Calculated properties

The reaction OH* + AcOH → OAc* + H2O (AcOH = acetic acid) on amorphous SiO2 with 4.1 OH per nm² (1.45 nm² cell, gas at 10 Pa) was studied in transition-state theory on ωB97M-V//r2SCAN+rVV10 (remark: r2SCAN+rVV10 missed its lab check on sticking probabilities; one patch of a glass that a learned potential made; the slab has a lower form), where its Arrhenius activation energy referenced to the adsorbed state at 250 °C equals 1.06 eV, its log10 of the rate constant from the adsorbed state in s⁻¹ at 250 °C equals 2.0, its log10(k$_{rev}$/s⁻¹) at 250 °C equals 5.9 and its log10 of the reactive sticking probability at 250 °C equals -6.6.
The reaction [C4H4N]* + HfCp(NMe2)3 → NMe2* + [C4H4N]Hf(C5H5)(NMe2)2 (HfCp(NMe2)3 = (cyclopentadienyl)tris(dimethylamido)hafnium) at a full inhibitor layer of pyrrole (bound by pyrrole + OH* → C4H4N* + H2O; 3.3 per nm²) on OH-terminated amorphous HfO$_{2}$ (6.7 OH nm⁻²) (1.19 nm² cell, gas at 10 Pa) was studied in transition-state theory on rev-vdW-DF2//r2SCAN+rVV10 (remark: not checked against measurements; an unconfirmed saddle; one patch of a glass that a learned potential made; with estimated vibrations), where its Arrhenius activation energy referenced to the adsorbed state at 250 °C equals 1.44 eV, its log10 of the rate constant from the adsorbed state in s⁻¹ at 250 °C equals -4.4, its log10(k$_{rev}$/s⁻¹) at 250 °C equals -0.9 and its log10 of the reactive sticking probability at 250 °C equals -16.2.
The reaction Si2H6 → SiH2(SiH3)* + H* on bare Si(100), with buckled dimers (p(2×2)) (1.18 nm² cell, gas at 10 Pa) was studied in transition-state theory on optB88-vdW//r2SCAN+rVV10 (remark: r2SCAN+rVV10 missed its lab check on sticking probabilities; a lower path may exist), where its Arrhenius activation energy referenced to the adsorbed state at 250 °C equals 0.19 eV, its log10 of the rate constant from the adsorbed state in s⁻¹ at 250 °C equals 9.5, its log10(k$_{rev}$/s⁻¹) at 250 °C equals -3.2 and its log₁₀ of the forward reaction rate per surface site (s⁻¹) at 250 °C, back reaction ignored equals 3.8.
Within transition-state theory on optB88-vdW//r2SCAN+rVV10, the reaction WCl5 → WCl4* + Cl* on bare (111) face of copper (0.88 nm² cell, gas at 10 Pa) (remark: r2SCAN+rVV10 missed its lab check on sticking probabilities) is found to have an Arrhenius activation energy referenced to the adsorbed state at 250 °C of 0.24 eV, a log10 of the rate constant from the adsorbed state in s⁻¹ at 250 °C of 10.4, a log10(k$_{rev}$/s⁻¹) at 250 °C of 8.1 and a log₁₀ of the forward reaction rate per surface site (s⁻¹) at 250 °C, back reaction ignored of 4.1.
Within transition-state theory on rev-vdW-DF2//r2SCAN+rVV10, the reaction tBuCOOH → C5H9O* + O* + H* (in which further bonds part too; tBuCOOH = pivalic acid) on bare (110) face of molybdenum (1.12 nm² cell, gas at 10 Pa) (remark: this method missed its lab check on sticking probabilities) is found to have an Arrhenius activation energy referenced to the adsorbed state at 250 °C of 0.29 eV, a log10 of the rate constant from the adsorbed state in s⁻¹ at 250 °C of 10.3 and a log10 of the reactive sticking probability at 250 °C of 0.0.
Within transition-state theory on r2SCAN+rVV10, the reaction Ru(EtCp)* + H2 → RuH(EtCp)* + H* (with that H on an atom that held the fragment) on amorphous Al$_{2}$O$_{3}$ (7.2 OH per nm²) with Ru(EtCp)2 chemisorbed at a surface O-H site as O-Ru(EtCp)* after loss of one ethylcyclopentadiene molecule (1.11 nm² cell, gas at 10 Pa) (remark: not checked against measurements; one patch of a glass that a learned potential made; the adsorbed molecule has a nearly broken bond; the slab has a lower form) is found to have an Arrhenius activation energy referenced to the adsorbed state at 250 °C of 0.79 eV, a base-10 logarithm of the Arrhenius A factor for reaction from the adsorbed precursor state in s⁻¹ at 250 °C of 13.1, a log10 of the rate constant from the adsorbed state in s⁻¹ at 250 °C of 5.5 and a log₁₀ of the forward reaction rate per surface site (s⁻¹) at 250 °C, back reaction ignored of -3.9.
Within transition-state theory on rev-vdW-DF2//r2SCAN+rVV10, the reaction MoO2Br2 → MoO2Br* + Br* at a full inhibitor layer of acetylacetone (enol) (bound by Hacac → C5H7O2* + ½ H2; 3.4 per nm²) on bare (100) face of TiN (1.78 nm² cell, gas at 10 Pa) (remark: not checked against measurements; from a constrained structure, not a true saddle; its electronic state is in doubt; the adsorbed precursor is ionized, so this holds only at about one per cell; with estimated vibrations) is found to have an Arrhenius activation energy referenced to the adsorbed state at 400 °C of 1.13 eV, a log10 of the rate constant from the adsorbed state in s⁻¹ at 400 °C of 2.6 and a log₁₀ of the forward reaction rate per surface site (s⁻¹) at 400 °C, back reaction ignored of -4.5.
Within transition-state theory on optB88-vdW//r2SCAN+rVV10, the reaction Mo(NMe2)4 → Mo(NMe2)3* + NMe2* (Mo(NMe2)4 = tetrakis(dimethylamido)molybdenum) on bare (110) face of tungsten (1.13 nm² cell, gas at 10 Pa) (remark: r2SCAN+rVV10 missed its lab check on sticking probabilities; a higher saddle may lie on the way; a lower, reacted state exists; other bonds change too; the adsorbed molecule has a nearly broken bond) is found to have an Arrhenius activation energy referenced to the adsorbed state at 250 °C of 0.04 eV and a log10 of the rate constant from the adsorbed state in s⁻¹ at 250 °C of 12.6.
The reaction Hf(NMe2)4 → C8H23HfN4* + H* (by C-H scission; Hf(NMe2)4 = tetrakis(dimethylamido)hafnium) at a full inhibitor layer of iodoethane (bound by EtI → C2H4* + I* + ½ H2; 2.5 per nm²) on bare (0001) face of ruthenium (1.57 nm² cell, gas at 10 Pa) was studied in transition-state theory on r2SCAN+rVV10 (remark: not checked against measurements; with estimated vibrations), where its Arrhenius activation energy referenced to the adsorbed state at 250 °C equals 0.60 eV, its base-10 logarithm of the Arrhenius A factor for reaction from the adsorbed precursor state in s⁻¹ at 250 °C equals 8.6, its log10 of the rate constant from the adsorbed state in s⁻¹ at 250 °C equals 2.9, its log10(k$_{rev}$/s⁻¹) at 250 °C equals 10.7 and its log10 of the reactive sticking probability at 250 °C equals -7.6.
The reaction N-H* + HfCl4 → N-HfCl3* + HCl at a full inhibitor layer of benzenethiol (bound by PhSH + NH2* → C6H5S* + NH3; 3.4 per nm²), less one molecule per cell, on amorphous Si$_{3}$N$_{4}$ surface with 4.3 NH$_{2}$ nm⁻² and 4.3 NH nm⁻² (1.16 nm² cell, gas at 10 Pa) was studied in transition-state theory on optB88-vdW//r2SCAN+rVV10 (remark: not checked against measurements; its edge-sharing tetrahedra may be unusually reactive; one patch of a glass that a learned potential made; the slab has a lower form; with estimated vibrations), where its Arrhenius activation energy referenced to the adsorbed state at 250 °C equals 1.53 eV, its log10 of the rate constant from the adsorbed state in s⁻¹ at 250 °C equals -1.7, its log10(k$_{rev}$/s⁻¹) at 250 °C equals 6.9, its E$_{a}$,des of the gaseous product at 250 °C (Arrhenius) equals 0.43 eV, its log10 of the first-order rate constant for desorption of the gaseous product in s⁻¹ at 250 °C equals 11.7 and its log10 of the reactive sticking probability at 250 °C equals -7.1.
Within transition-state theory on r2SCAN+rVV10, the reaction [C2H3O2]* + Ru(tmm)(CO)3 → [C2H3O2]Ru(tmm)(CO)2* + CO (Ru(tmm)(CO)3 = tricarbonyl(trimethylenemethane)ruthenium) at a full inhibitor layer of acetic acid (bound by AcOH + OH* → C2H3O2* + H2O; 4.5 per nm²) on monoclinic ZrO$_{2}$($\bar{1}$11), hydroxylated (4.5 bridging OH per nm²) (1.33 nm² cell, gas at 10 Pa) (remark: not checked against measurements; with estimated vibrations) is found to have an Arrhenius activation energy referenced to the adsorbed state at 250 °C of 2.16 eV, a base-10 logarithm of the Arrhenius A factor for reaction from the adsorbed precursor state in s⁻¹ at 250 °C of 13.1, a log10 of the rate constant from the adsorbed state in s⁻¹ at 250 °C of -7.7, a log10(k$_{rev}$/s⁻¹) at 250 °C of 9.1, an E$_{a}$,des of the gaseous product at 250 °C (Arrhenius) of 0.38 eV and a log10 of the product desorption prefactor in s⁻¹ (250 °C) of 14.2.
Within transition-state theory on optB88-vdW//r2SCAN+rVV10, the reaction [C5H6O2]H* + HfCl4 → [C5H6O2]HfCl3* + HCl at a full inhibitor layer of acetylacetone (enol) (bound by Hacac → C5H7O2* + ½ H2; 2.4 per nm²) on bare (111) face of platinum (1.67 nm² cell, gas at 10 Pa) (remark: not checked against measurements; with estimated vibrations) is found to have an Arrhenius activation energy referenced to the adsorbed state at 250 °C of 0.63 eV, a log10 of the rate constant from the adsorbed state in s⁻¹ at 250 °C of 7.0 and a log10 of the reactive sticking probability at 250 °C of -1.2.
Within transition-state theory on HSE06-D3(BJ)//r2SCAN+rVV10, the reaction O-H* + MoCl5 → O-MoCl4* + HCl at a full inhibitor layer of butylphosphonic acid (bound by BuPO3H2 + OH* → PC4H10O3* + H2O; 5.6 per nm²), less one molecule per cell, on OH-covered Cu$_{2}$O(100) (5.6 bridging OH per nm²), a model for native Cu oxide (1.43 nm² cell, gas at 10 Pa) (remark: not checked against measurements; a higher saddle may lie on the way; a surface atom is drawn up, over an unknown barrier; an unconfirmed saddle; its electronic state is in doubt; the adsorbed precursor is ionized, so this holds only at about one per cell; the reference layer relaxed to a lower form; with estimated vibrations) is found to have an Arrhenius activation energy referenced to the adsorbed state at 400 °C of 0.69 eV and a log10 of the rate constant from the adsorbed state in s⁻¹ at 400 °C of 6.2.
The reaction N-H* + Ru(EtCp)2 → N-Ru(EtCp)* + EtCpH (Ru(EtCp)2 = bis(ethylcyclopentadienyl)ruthenium) on a-Si$_{2}$N$_{2}$O with NH$_{2}$, OH and NH surface densities of 1.7, 3.4 and 3.4 nm⁻² (1.18 nm² cell, gas at 10 Pa) was studied in transition-state theory on r2SCAN+rVV10 (remark: this method missed its lab check on sticking probabilities; its edge-sharing tetrahedra may be unusually reactive; one patch of a glass that a learned potential made; the slab has a lower form; with estimated vibrations), where its Arrhenius activation energy referenced to the adsorbed state at 250 °C equals 2.09 eV, its base-10 logarithm of the Arrhenius A factor for reaction from the adsorbed precursor state in s⁻¹ at 250 °C equals 12.0, its log10 of the rate constant from the adsorbed state in s⁻¹ at 250 °C equals -8.1, its log10(k$_{rev}$/s⁻¹) at 250 °C equals 8.5 and its log10 of the reactive sticking probability at 250 °C equals -19.2.
The reaction [C2H3O2]H* + Ru(EtCp)2 → [C2H3O2]Ru(EtCp)* + EtCpH (Ru(EtCp)2 = bis(ethylcyclopentadienyl)ruthenium) at a full inhibitor layer of acetic acid (bound by AcOH + OH* → C2H3O2* + H2O; 3.9 per nm²) on OH-terminated amorphous Ta$_{2}$O$_{5}$ (4.7 OH nm⁻²) (1.27 nm² cell, gas at 10 Pa) was studied in transition-state theory on optB88-vdW//r2SCAN+rVV10 (remark: not checked against measurements; one patch of a glass that a learned potential made; the reference layer relaxed to a lower form; the slab has a lower form; with estimated vibrations), where its Arrhenius activation energy referenced to the adsorbed state at 250 °C equals 1.50 eV, its log10 of the rate constant from the adsorbed state in s⁻¹ at 250 °C equals -0.6, its log10(k$_{rev}$/s⁻¹) at 250 °C equals 7.2, its E$_{a}$,des of the gaseous product at 250 °C (Arrhenius) equals 0.94 eV, its log10 of the first-order rate constant for desorption of the gaseous product in s⁻¹ at 250 °C equals 6.0 and its log10 of the reactive sticking probability at 250 °C equals -10.8.
The reaction O-H* + MoCl5 → O-MoCl4* + HCl on 4H-SiC(0001) with 1 ML of OH (one atop each surface Si) (0.98 nm² cell, gas at 10 Pa) was studied in transition-state theory on optB88-vdW//r2SCAN+rVV10 (remark: r2SCAN+rVV10 missed its lab check on sticking probabilities; a higher saddle may lie on the way; on the hexagonally stacked one of this polytype's two terraces), where its Arrhenius activation energy referenced to the adsorbed state at 250 °C equals 0.59 eV, its log10 of the rate constant from the adsorbed state in s⁻¹ at 250 °C equals 4.8, its log10(k$_{rev}$/s⁻¹) at 250 °C equals 3.9 and its log10 of the reactive sticking probability at 250 °C equals -7.3.